{"compound": "Si3Ge (space group P-4m2) in which B replaces 6.25% of the Ge atoms (7.5×10²⁰ cm⁻³)", "system": "ordered alloy, periodic dopants in charge state q = 0, undoped lattice parameters from r2SCAN, w/o SOC", "method": "HSE06 on r2SCAN geometries", "remark": "this method missed its lab check", "Drude effective mass for an equal density of holes in the rigid bands of the undoped host [m_e]": 0.348, "unscreened intraband plasma energy ħω_p of the dopant-free host with the Fermi level rigidly shifted to the same hole density [eV]": 1.73}
{"compound": "SiGe:Al (F-43m, N_Al = 2.2×10²⁰ cm⁻³, 0.926% of Ge sites)", "system": "ordered alloy, periodic dopants in charge state q = 0, undoped lattice parameters from r2SCAN, w/o SOC", "method": "r2SCAN meta-GGA", "remark": "the same calculation in HSE06 missed its lab check", "Drude effective mass for an equal density of holes in the rigid bands of the undoped host [m_e]": 0.288, "unscreened intraband plasma energy ħω_p of the dopant-free host with the Fermi level rigidly shifted to the same hole density [eV]": 1.02}
{"compound": "2H-MoS2 (P63/mmc) with Ta on 12.5% of the Mo sites (2.3×10²¹ cm⁻³)", "system": "bulk layered crystal, periodic array of neutral dopants, at the undoped r2SCAN+rVV10 lattice, no spin-orbit coupling", "method": "r2SCAN on r2SCAN+rVV10 geometries", "remark": "the same calculation in HSE06 missed its lab check", "Drude effective mass for an equal density of holes in the rigid bands of the undoped host [m_e]": 0.963, "unscreened intraband plasma energy ħω_p of the dopant-free host with the Fermi level rigidly shifted to the same hole density [eV]": 1.82}
{"compound": "Si3Ge (P-4m2) with Al on 3.12% of the Ge sites (3.8×10²⁰ cm⁻³)", "system": "ordered alloy, periodic array of neutral dopants, at the undoped r2SCAN lattice, no spin-orbit coupling", "method": "LAK on r2SCAN geometries", "remark": "the same calculation in HSE06 missed its lab check", "Drude effective mass for an equal density of holes in the rigid bands of the undoped host [m_e]": 0.340, "unscreened intraband plasma energy ħω_p of the dopant-free host with the Fermi level rigidly shifted to the same hole density [eV]": 1.24}
{"compound": "SiGe (F-43m) with B on 3.12% of the Ge sites (7.3×10²⁰ cm⁻³)", "system": "ordered alloy, periodic array of neutral dopants, at the undoped r2SCAN lattice, no spin-orbit coupling", "method": "LAK on r2SCAN geometries", "remark": "the same calculation in HSE06 missed its lab check", "Drude effective mass for an equal density of holes in the rigid bands of the undoped host [m_e]": 0.334, "unscreened intraband plasma energy ħω_p of the dopant-free host with the Fermi level rigidly shifted to the same hole density [eV]": 1.74}
{"compound": "Ta-doped 2H-WS2 (P63/mmc) with 2% of W sites substituted (3.7×10²⁰ cm⁻³)", "system": "bulk layered structure, periodically repeated neutral impurities, r2SCAN+rVV10 lattice of the pure host, spin-orbit coupling not included", "method": "LAK on r2SCAN+rVV10 geometries", "remark": "the same calculation in HSE06 missed its lab check", "Drude effective mass for an equal density of holes in the rigid bands of the undoped host [m_e]": 0.692, "unscreened intraband plasma energy ħω_p of the dopant-free host with the Fermi level rigidly shifted to the same hole density [eV]": 0.856}
{"compound": "P-substituted Si3Ge (P-4m2 host, Ge-site dopant fraction 12.5%, N_P = 1.5×10²¹ cm⁻³)", "system": "ordered alloy, periodic dopants in charge state q = 0, undoped lattice parameters from r2SCAN, w/o SOC", "method": "HSE06 on r2SCAN geometries", "remark": "this method missed its lab check; the sampled k-points may miss some valleys", "optical effective mass of the undoped host with the same number of electrons added in a jellium background [m_e]": 0.438, "unscreened ωp of the jellium-compensated pristine host at equal electron concentration [eV]": 2.18}
{"compound": "2H-MoSe2 (P63/mmc) with Nb on 4.17% of the Mo sites (6.7×10²⁰ cm⁻³)", "system": "bulk layered crystal, periodic array of neutral dopants, at the undoped r2SCAN+rVV10 lattice, no spin-orbit coupling", "method": "r2SCAN on r2SCAN+rVV10 geometries", "remark": "the same calculation in HSE06 missed its lab check; the sampled k-points may miss some valleys", "hole optical mass in the jellium-doped pure host at equal carrier density [m_e]": 1.00, "unscreened plasma frequency ħω_p (undoped host, same hole density, compensating jellium) [eV]": 0.961}
{"compound": "Si3Ge (space group P-4m2) in which Bi replaces 2.08% of the Ge atoms (2.5×10²⁰ cm⁻³)", "system": "ordered alloy, periodic dopants in charge state q = 0, undoped lattice parameters from r2SCAN, w/o SOC", "method": "r2SCAN meta-GGA", "remark": "the same calculation in HSE06 missed its lab check; the sampled k-points may miss some valleys", "optical effective mass of the undoped host with the same number of electrons added in a jellium background [m_e]": 0.436, "unscreened ωp of the jellium-compensated pristine host at equal electron concentration [eV]": 0.892}
{"compound": "heavily antimony-doped Si3Ge (P-4m2) with 4.17% silicon-site substitution (1.5×10²¹ cm⁻³)", "system": "ordered alloy, periodic array of neutral dopants, site beside 2 Si and 2 Ge, at the undoped r2SCAN lattice, site symmetry mm2, no spin-orbit coupling", "method": "r2SCAN meta-GGA", "remark": "the same calculation in HSE06 missed its lab check; another form is close in energy, and other methods may prefer it; the sampled k-points may miss some valleys", "optical effective mass of the undoped host with the same number of electrons added in a jellium background [m_e]": 0.461, "unscreened ωp of the jellium-compensated pristine host at equal electron concentration [eV]": 2.12}
{"compound": "heavily bismuth-doped Si3Ge (P-4m2) with 12.5% germanium-site substitution (1.5×10²¹ cm⁻³)", "system": "ordered alloy, periodic dopants in charge state q = 0, undoped lattice parameters from r2SCAN, w/o SOC", "method": "LAK on r2SCAN geometries", "remark": "the same calculation in HSE06 missed its lab check; the sampled k-points may miss some valleys", "optical effective mass of the undoped host with the same number of electrons added in a jellium background [m_e]": 0.473, "unscreened ωp of the jellium-compensated pristine host at equal electron concentration [eV]": 2.10}
{"compound": "Re-doped 2H-MoSe2 (P63/mmc) with 2% of Mo sites substituted (3.2×10²⁰ cm⁻³)", "system": "bulk layered structure, periodically repeated neutral impurities, r2SCAN+rVV10 lattice of the pure host, spin-orbit coupling not included", "method": "r2SCAN on r2SCAN+rVV10 geometries", "remark": "the same calculation in HSE06 missed its lab check", "optical effective mass m*_opt from rigidly filling the undoped host's conduction band with as many electrons [m_e]": 0.638, "unscreened ħω_p (undoped host, rigid bands, same electron concentration) [eV]": 0.835}
{"compound": "Ta-doped 2H-MoS2 (P63/mmc) with 2% of Mo sites substituted (3.7×10²⁰ cm⁻³)", "system": "bulk layered structure, periodically repeated neutral impurities, r2SCAN+rVV10 lattice of the pure host, spin-orbit coupling not included", "method": "TASK on r2SCAN+rVV10 geometries", "remark": "the same calculation in HSE06 missed its lab check", "hole optical mass in the jellium-doped pure host at equal carrier density [m_e]": 0.753, "unscreened plasma frequency ħω_p (undoped host, same hole density, compensating jellium) [eV]": 0.822}
{"compound": "3C-SiC (space group F-43m) doped with 1.5×10²¹ cm⁻³ Te occupying 3.12% of the Si sites", "system": "regular array of uncharged dopant atoms, r2SCAN-optimized cell of the undoped host, site point group -43m, spin-orbit effects omitted", "method": "LAK on r2SCAN geometries", "remark": "the same calculation in HSE06 missed its lab check; another form is close in energy, and other methods may prefer it", "optical effective mass m*_opt from rigidly filling the undoped host's conduction band with as many electrons [m_e]": 0.419, "unscreened ħω_p (undoped host, rigid bands, same electron concentration) [eV]": 3.15}
{"compound": "Si3Ge (P-4m2) with P on 6.25% of the Ge sites (7.5×10²⁰ cm⁻³)", "system": "ordered alloy, periodic array of neutral dopants, at the undoped r2SCAN lattice, no spin-orbit coupling", "method": "r2SCAN meta-GGA", "remark": "the same calculation in HSE06 missed its lab check", "optical effective mass m*_opt from rigidly filling the undoped host's conduction band with as many electrons [m_e]": 0.444, "unscreened ħω_p (undoped host, rigid bands, same electron concentration) [eV]": 1.53}
{"compound": "Si3Ge (P-4m2) with Sb on 6.25% of the Ge sites (7.5×10²⁰ cm⁻³)", "system": "ordered alloy, periodic array of neutral dopants, at the undoped r2SCAN lattice, no spin-orbit coupling", "method": "TASK on r2SCAN geometries", "remark": "the same calculation in HSE06 missed its lab check; the sampled k-points may miss some valleys", "optical effective mass of the undoped host with the same number of electrons added in a jellium background [m_e]": 0.432, "unscreened ωp of the jellium-compensated pristine host at equal electron concentration [eV]": 1.55}
{"compound": "silicon (space group Fd-3m) with a substitutional indium concentration of 1.5×10²¹ atoms/cm³ (3.12 at.%)", "system": "without spin-orbit coupling, periodic arrangement of neutral dopant atoms, undoped bulk r2SCAN cell dimensions", "method": "LAK on r2SCAN geometries", "remark": "the same calculation in HSE06 missed its lab check", "Drude effective mass for an equal density of holes in the rigid bands of the undoped host [m_e]": 0.409, "unscreened intraband plasma energy ħω_p of the dopant-free host with the Fermi level rigidly shifted to the same hole density [eV]": 2.29}
{"compound": "3C-SiC (F-43m) at a substitutional Al doping level of 7.6×10²⁰/cm³ (1.56% of Si sites)", "system": "without spin-orbit coupling, periodic arrangement of neutral dopant atoms, undoped bulk r2SCAN cell dimensions", "method": "TASK on r2SCAN geometries", "remark": "the same calculation in HSE06 missed its lab check", "Drude effective mass for an equal density of holes in the rigid bands of the undoped host [m_e]": 0.654, "unscreened intraband plasma energy ħω_p of the dopant-free host with the Fermi level rigidly shifted to the same hole density [eV]": 1.26}
{"compound": "c-Si (Fd-3m) at a substitutional B doping level of 9.2×10²⁰ cm⁻³ (atomic fraction 1.85%)", "system": "without spin-orbit coupling, periodic arrangement of neutral dopant atoms, undoped bulk r2SCAN cell dimensions", "method": "HSE06 on r2SCAN geometries", "remark": "this method missed its lab check", "Drude effective mass for an equal density of holes in the rigid bands of the undoped host [m_e]": 0.376, "unscreened intraband plasma energy ħω_p of the dopant-free host with the Fermi level rigidly shifted to the same hole density [eV]": 1.84}
{"compound": "heavily aluminum-doped Si3Ge (P-4m2) with 4.17% silicon-site substitution (1.5×10²¹ cm⁻³)", "system": "ordered alloy, periodic array of neutral dopants, site beside 2 Si and 2 Ge, at the undoped r2SCAN lattice, site symmetry mm2, no spin-orbit coupling", "method": "TASK on r2SCAN geometries", "remark": "the same calculation in HSE06 missed its lab check; another form is close in energy, and other methods may prefer it", "Drude effective mass for an equal density of holes in the rigid bands of the undoped host [m_e]": 0.344, "unscreened intraband plasma energy ħω_p of the dopant-free host with the Fermi level rigidly shifted to the same hole density [eV]": 2.46}
{"compound": "As-doped 2H-MoSe2 (P63/mmc) with 2.08% of Se sites substituted (6.7×10²⁰ cm⁻³)", "system": "bulk layered structure, periodically repeated neutral impurities, r2SCAN+rVV10 lattice of the pure host, spin-orbit coupling not included", "method": "TASK on r2SCAN+rVV10 geometries", "remark": "the same calculation in HSE06 missed its lab check; the sampled k-points may miss some valleys", "hole optical mass in the jellium-doped pure host at equal carrier density [m_e]": 0.951, "unscreened plasma frequency ħω_p (undoped host, same hole density, compensating jellium) [eV]": 0.988}
{"compound": "Br-doped 2H-WS2 (P63/mmc) with 1.56% of S sites substituted (5.7×10²⁰ cm⁻³)", "system": "bulk layered structure, periodically repeated neutral impurities, r2SCAN+rVV10 lattice of the pure host, spin-orbit coupling not included", "method": "r2SCAN on r2SCAN+rVV10 geometries", "remark": "the same calculation in HSE06 missed its lab check", "optical effective mass m*_opt from rigidly filling the undoped host's conduction band with as many electrons [m_e]": 0.603, "unscreened ħω_p (undoped host, rigid bands, same electron concentration) [eV]": 1.15}
{"compound": "c-Si (Fd-3m) at a substitutional Bi doping level of 3.9×10²⁰ cm⁻³ (atomic fraction 0.781%)", "system": "without spin-orbit coupling, periodic arrangement of neutral dopant atoms, undoped bulk r2SCAN cell dimensions", "method": "r2SCAN meta-GGA", "remark": "the same calculation in HSE06 missed its lab check", "optical effective mass m*_opt from rigidly filling the undoped host's conduction band with as many electrons [m_e]": 0.337, "unscreened ħω_p (undoped host, rigid bands, same electron concentration) [eV]": 1.26}
{"compound": "SiGe (F-43m) with Bi on 6.25% of the Ge sites (1.5×10²¹ cm⁻³)", "system": "ordered alloy, periodic array of neutral dopants, at the undoped r2SCAN lattice, no spin-orbit coupling", "method": "r2SCAN meta-GGA", "remark": "the same calculation in HSE06 missed its lab check; the sampled k-points may miss some valleys", "optical effective mass of the undoped host with the same number of electrons added in a jellium background [m_e]": 0.392, "unscreened ωp of the jellium-compensated pristine host at equal electron concentration [eV]": 2.27}
{"compound": "Si3Ge (P-4m2) with As on 1.56% of the Ge sites (1.9×10²⁰ cm⁻³)", "system": "ordered alloy, periodic array of neutral dopants, at the undoped r2SCAN lattice, no spin-orbit coupling", "method": "LAK on r2SCAN geometries", "remark": "the same calculation in HSE06 missed its lab check", "optical effective mass m*_opt from rigidly filling the undoped host's conduction band with as many electrons [m_e]": 0.443, "unscreened ħω_p (undoped host, rigid bands, same electron concentration) [eV]": 0.766}
{"compound": "4H-SiC:As (P63mc, [As] = 3.0×10²¹ cm⁻³, 6.25% of Si sites)", "system": "dopants: neutral and periodic, site: quasi-cubic, neighbors: 4 C, lattice: undoped r2SCAN, site symmetry: 3m, SOC: off", "method": "HSE06 on r2SCAN geometries", "remark": "this method missed its lab check; another form is close in energy, and other methods may prefer it", "optical effective mass m*_opt from rigidly filling the undoped host's conduction band with as many electrons [m_e]": 0.497, "unscreened ħω_p (undoped host, rigid bands, same electron concentration) [eV]": 2.90}
{"compound": "SiGe (F-43m) with B on 1.56% of the Si sites (3.7×10²⁰ cm⁻³)", "system": "ordered alloy, periodic array of neutral dopants, at the undoped r2SCAN lattice, no spin-orbit coupling", "method": "LAK on r2SCAN geometries", "remark": "the same calculation in HSE06 missed its lab check", "Drude effective mass for an equal density of holes in the rigid bands of the undoped host [m_e]": 0.314, "unscreened intraband plasma energy ħω_p of the dopant-free host with the Fermi level rigidly shifted to the same hole density [eV]": 1.27}
{"compound": "4H-SiC:Sb (P63mc, [Sb] = 1.0×10²¹ cm⁻³, 2.08% of C sites)", "system": "uncharged dopants in a regular array, each on a hexagonal site next to 4 silicon atoms, r2SCAN lattice as before doping, 3m symmetry at the dopant, SOC ignored", "method": "TASK on r2SCAN geometries", "remark": "the same calculation in HSE06 missed its lab check; another form is close in energy, and other methods may prefer it", "optical effective mass m*_opt from rigidly filling the undoped host's conduction band with as many electrons [m_e]": 0.416, "unscreened ħω_p (undoped host, rigid bands, same electron concentration) [eV]": 1.83}
{"compound": "Ta-doped 2H-WS2 (P63/mmc, 12.5% of W sites substituted, 2.3×10²¹ cm⁻³)", "system": "bulk layered structure, periodically repeated neutral impurities, r2SCAN+rVV10 lattice of the pure host, spin-orbit coupling not included", "method": "HSE06 on r2SCAN+rVV10 geometries", "remark": "this method missed its lab check", "Drude effective mass for an equal density of holes in the rigid bands of the undoped host [m_e]": 0.779, "unscreened intraband plasma energy ħω_p of the dopant-free host with the Fermi level rigidly shifted to the same hole density [eV]": 2.02}
{"compound": "3C-SiC (F-43m) with B on 3.7% of the Si sites (1.8×10²¹ cm⁻³)", "system": "periodic array of neutral dopants, at the undoped r2SCAN lattice, no spin-orbit coupling", "method": "TASK on r2SCAN geometries", "remark": "the same calculation in HSE06 missed its lab check", "Drude effective mass for an equal density of holes in the rigid bands of the undoped host [m_e]": 0.679, "unscreened intraband plasma energy ħω_p of the dopant-free host with the Fermi level rigidly shifted to the same hole density [eV]": 1.91}
{"compound": "c-Si (Fd-3m) at a substitutional Te doping level of 9.2×10²⁰ cm⁻³ (atomic fraction 1.85%)", "system": "without spin-orbit coupling, periodic arrangement of neutral dopant atoms, undoped bulk r2SCAN cell dimensions", "method": "LAK on r2SCAN geometries", "remark": "the same calculation in HSE06 missed its lab check", "optical effective mass m*_opt from rigidly filling the undoped host's conduction band with as many electrons [m_e]": 0.389, "unscreened ħω_p (undoped host, rigid bands, same electron concentration) [eV]": 2.55}
{"compound": "4H-SiC:N (P63mc, [N] = 1.3×10²¹ cm⁻³, 2.78% of C sites)", "system": "uncharged dopants in a regular array, each on a hexagonal site next to 4 silicon atoms, r2SCAN lattice as before doping, 3m symmetry at the dopant, SOC ignored", "method": "HSE06 on r2SCAN geometries", "remark": "this method missed its lab check; another form is close in energy, and other methods may prefer it", "optical effective mass m*_opt from rigidly filling the undoped host's conduction band with as many electrons [m_e]": 0.433, "unscreened ħω_p (undoped host, rigid bands, same electron concentration) [eV]": 2.07}